DFT results

At the DFT-HSE06 level, Ta₃Fe₃Ni₃AlGa₂ (space group Imm2, #44) shows a net moment of 0.5 μB per atom. According to PET-OMat-S (machine-learned potential), intermetallic LaYIrPd (space group F4̄3m, #216) has a shear modulus (Hill average) of 24.28 GPa, a Young's modulus (Hill average) of 67.05 GPa, an elastic constant C11 of 133.0 GPa, an elastic constant C12 of 73.80 GPa, an elastic constant C44 of 21.27 GPa and a Poisson's ratio (Hill average) of 0.381.